Computed values

r2SCAN meta-GGA predicts that NbV₂P [Cmcm] has a shear modulus of 114 GPa and a Young's modulus of 290 GPa.
r2SCAN+rVV10 predicts that Si2Te [Cmcm] has a shear modulus of 22 GPa and a Young's modulus of 55 GPa.
r2SCAN meta-GGA gives Nb₂Ru₆B [Fm-3m] a shear modulus of 142 GPa and a Young's modulus of 366 GPa.
r2SCAN meta-GGA predicts that Y2W2O7 [R3m] has a shear modulus of 55 GPa and a Young's modulus of 151 GPa.
r2SCAN+rVV10 gives ZnMnGa₄S₈ [P-4] a shear modulus of 29 GPa and a Young's modulus of 72 GPa.
DFT (PBEsol) gives Ca₃GeN [Pm-3m] a shear modulus of 39 GPa and a Young's modulus of 97 GPa.
r2SCAN meta-GGA predicts that Fe₁₃Ir₃ [P4/mmm] has a shear modulus of 93 GPa and a Young's modulus of 243 GPa.
r2SCAN meta-GGA predicts that AgRhTe₄ [P2₁/c] has a shear modulus of 32 GPa and a Young's modulus of 82 GPa.
r2SCAN+U gives LiMn₁₆O₃₂ [Pm] a shear modulus of 50 GPa and a Young's modulus of 134 GPa.
r2SCAN meta-GGA predicts that CoTi₃S₆ [R-3] has a shear modulus of 55 GPa and a Young's modulus of 130 GPa.
r2SCAN+rVV10 predicts that La₃In₅O₁₂ [Ia-3d] has a shear modulus of 53 GPa and a Young's modulus of 141 GPa.
r2SCAN+rVV10 predicts that cesium trivanadate [P2₁/m] has a shear modulus of 21 GPa and a Young's modulus of 53 GPa.
r2SCAN+rVV10 gives NdGaTe₂ [R-3m] a shear modulus of 24 GPa and a Young's modulus of 59 GPa.
r2SCAN meta-GGA gives LuMn₆Ge₆ [P6/mmm] a shear modulus of 100 GPa and a Young's modulus of 241 GPa.
r2SCAN meta-GGA gives Ba₃In₂O₅F₂ [I4/mmm] a shear modulus of 39 GPa and a Young's modulus of 103 GPa.
DFT (PBEsol) predicts that Ta₅V [Cmmm] has a shear modulus of 60 GPa and a Young's modulus of 165 GPa.
r2SCAN+rVV10 predicts that Ti₄MoC₄N [R-3m] has a shear modulus of 211 GPa and a Young's modulus of 511 GPa.
r2SCAN+rVV10 predicts that silver tin diselenide [I4₁/amd] has a shear modulus of 27 GPa and a Young's modulus of 73 GPa.
r2SCAN+rVV10 gives HfGeSe3 [Pnma] a shear modulus of 16 GPa and a Young's modulus of 40 GPa.
r2SCAN+D4 predicts that AuAsSe [Pca2₁] has a shear modulus of 19 GPa and a Young's modulus of 50 GPa.
r2SCAN meta-GGA predicts that CuSbTe [Pmn21] has a shear modulus of 21 GPa and a Young's modulus of 56 GPa.
r2SCAN+rVV10 predicts that Gd₂H₄S [R-3m] has a shear modulus of 64 GPa and a Young's modulus of 155 GPa.
r2SCAN+rVV10 gives Sc₅Ga₂Sb [Cmcm] a shear modulus of 60 GPa and a Young's modulus of 145 GPa.
r2SCAN+rVV10 predicts that Al₂SiTe [C2/m] has a shear modulus of 22 GPa and a Young's modulus of 54 GPa.